Within PET-OMAD-S (machine-learned potential), orthorhombic B1 Mg2 Pt4 (Cmmm, no. 65) (external pressure of 6 GPa) is found to have a V/N of 14.2 Å³/atom. Within PBEsol, hexagonal B2 Ca1 La1 Ni6 Pt2 (P6/mmm, no. 191) is found to have a formation energy per atom of -0.55 eV atom⁻¹. orthorhombic Hg2 S1 Sn1 Te2 (Imm2, no. 44) was studied in r2SCAN, where its V/N equals 27.2 Å³/atom. Within SCAN, tetragonal Hg1 Pb3 Te4 (P4/mmm, no. 123) is found to have a formation energy per atom of -0.27 eV atom⁻¹. Within LAK, gamma-germanium telluride (external pressure of 1 GPa) is found to have a DOS within ~0.4 eV of E$_F$ of 0.171 states/eV per atom. tetragonal Co1 Cu1 Ti1 (P4/nmm, no. 129) was studied in vdW-DF-cx, where its DOS within ~0.2 eV of E$_F$ equals 0.817 states/eV per atom, its spin polarization near E$_F$ equals -31.59 % and its maximum atom-resolved spin moment equals 0.491 Bohr magnetons. Within rMGGAC, trigonal Fe1 I1 K1 O6 (P312, no. 149) (external pressure of 5 GPa) is found to have a photon energy at which the absorption coefficient reaches 10 μm⁻¹ of 2.748 eV, a reflectance R at λ = 589 nm of 15.06 %, a refractive index at a wavelength of 589 nm of 2.268, an extinction coefficient at 589 nm of 0.000, a refractive index at a wavelength of 193 nm of 1.439 and an extinction coefficient at 193 nm of 0.901. Within rVV10, orthorhombic C3 Si2 (Imma, no. 74) (biaxial ε$_∥$ = +1.6%, (010) plane) is found to have a total energy per atom referenced to zero strain of 9.837 meV per atom and a direction-averaged in-plane stress σ$_{ip}$ (positive for tension) of 8.431 GPa. rhombohedral Cu1 S2 Sc5 Se6 (R3m, no. 160) was studied in PBEsol, where its formation energy per atom equals -1.54 eV atom⁻¹. Within GW (G0W0 from HSE06), cubic Co3 Ir1 Sb4 Ti4 (P$\bar{4}$3m, no. 215) is found to have a calculated E$_g$^dir of 1.663 eV and a median optical transition energy of 4.027 eV. Within HSE06, Y6FeBi2 (P-62m) (on the lattice of Y6FeSb2) is found to have a calculated band gap of 0.00 eV. Within PET-OMat-S (machine-learned potential), hexagonal Al1 Ni1 Pd3 Sn1 (P$\bar{6}$m2, no. 187) is found to have a V/N of 15.4 Å³/atom.